First-principles data

Compound	Symmetry	System	Functional	Remark	Result
scandium palladium silicide Sc<sub>5</sub>Pd<sub>4</sub>Si<sub>6</sub>	Immm, orthorhombic	Ag incorporated on the Pd sublattice (AgPd), Ag doping level: 8.33%	HSE	-	D(E) averaged from about 0.4 eV below to about 0.4 eV above E<sub>F</sub> 0.217 states/eV per atom
SbSeO	C2, monoclinic	2D slab, 2-layer	GGA-PBEsol	-	direction-averaged hole mass m<sub>h</sub> (harmonic mean) 0.343 m_e
Cd2SeTe	Pmc21	(110) surface, 11.5 Å film	HSE12s+SOC	-	calculated electronic band gap 1.9 eV
Sc3Te2Se2	P-1	-	SG4	-	D(E) averaged from about 0.4 eV below to about 0.4 eV above E<sub>F</sub> 0.364 states/eV per atom
hafnium niobium nickel silicide HfNbNiSi<sub>2</sub>	C2/m, monoclinic	(010) slab, 5.7 Å thick film	r2SCAN+rVV10	-	WF 4.4 eV
intermetallic SrGa<sub>2</sub>Al	Pnma, orthorhombic	-	PET-MAD-S 1.6 (machine-learned potential)	-	ΔH<sub>f</sub> -0.5 eV/atom
orthorhombic perovskite CaVO<sub>3</sub> (100)	-	10.6 Å thick film	HSE	-	ionization potential 4.9 eV
intermetallic IrNi<sub>5</sub>Zn<sub>6</sub> (010)	Cmmm, orthorhombic	12.2 Å thick film	PET-OMat-S (machine-learned potential)	-	surface energy 1.5 J/m²
intermetallic MgIn<sub>2</sub>Ga (110)	I-4m2, tetragonal	4.4 Å thick film	GGA-PBEsol	-	WF 4.0 eV
intermetallic Sr<sub>3</sub>Mg<sub>2</sub>Cd<sub>2</sub>La	I4mm, tetragonal	-	r²SCAN	-	volume 34 Å^3/atom
intermetallic CeNiZn	P-62m, hexagonal	neutral Ni-site vacancy (VNi) (6-fold site), relative to the pure elements, supercell of 27 atoms	PET-OMat-S (machine-learned potential)	-	formation energy E<sub>f</sub> 1.1 eV
cubic Laves phase LaAl<sub>2</sub>	-	Ga incorporated on the Al sublattice (GaAl), 1/16 substitution	HSE03	-	D(E) averaged from about 0.4 eV below to about 0.4 eV above E<sub>F</sub> 0.497 states/eV per atom
LaScNi4	P6/mmm	-	r²SCAN	-	ΔH<sub>f</sub> -0.3 eV/atom
orthorhombic BeSiN<sub>2</sub>	-	Cl incorporated on the N sublattice (ClN) (site 1 of 2), Cl doping level: 6.25%	TPSS	-	calculated max. energy gap near E<sub>F</sub> 2.500 eV; calculated HOMO-LUMO gap 1.745 eV
cesium lithium antimonide CsLi<sub>2</sub>Sb	Pmmn, orthorhombic	-	MGGAC	-	calculated max. energy gap near E<sub>F</sub> 1.877 eV; calculated HOMO-LUMO gap 1.877 eV
intermetallic TaWMo<sub>2</sub>	P4/mmm, tetragonal	-	GGA-PBEsol	-	single-crystal elastic constant C13 170.8 GPa; single-crystal elastic constant C33 476.6 GPa; single-crystal elastic constant C44 108.8 GPa; Hill-averaged Poisson ratio 0.303; longitudinal wave velocity of the polycrystalline aggregate 5.506 km s⁻¹; S-wave velocity of the polycrystalline material 2.928 km s⁻¹
triclinic NbS<sub>3</sub>	-	Mo incorporated on the Nb sublattice (MoNb) (site 1 of 2), 1/8 substitution	r2SCAN+D3(BJ)	-	substitution energy 2.0 eV
CsAuS2	P4/mbm	-	r2SCAN+rVV10	-	calculated electronic band gap 1.2 eV
tantalum nickel sulfide Ta<sub>2</sub>NiS<sub>4</sub>	P-3m1, trigonal	2D slab, 2-layer	rVV10	-	magnetization M 0.1 Bohr magnetons per atom
Sc4Pt3Ga	R-3m	(11-20) surface, 11.6 Å film	WC	doubtful: it includes the strain energy of another functional's geometry	surface energy 1.3 J/m²
neptunium telluride NpTe	Fm-3m, cubic	(110) slab, 6.5 Å thick film	GGA-PBEsol	-	WF 3.1 eV
indium gallium arsenide In<sub>3</sub>Ga<sub>5</sub>As<sub>8</sub>	P1, triclinic	neutral As-site vacancy (VAs) (site 7 of 8), relative to the pure elements, supercell of 32 atoms	PET-OMat-S (machine-learned potential)	-	formation energy E<sub>f</sub> 2.8 eV
intermetallic Mg<sub>7</sub>In<sub>2</sub>Ga<sub>2</sub>	C2/m, monoclinic	Pb incorporated on the In sublattice (PbIn), 1/6 substitution	GGA-PBEsol	-	substitution energy 0.1 eV
intermetallic Co<sub>3</sub>PdNi	R3m, rhombohedral	-	r²SCAN	-	ΔH<sub>f</sub> 0.1 eV/atom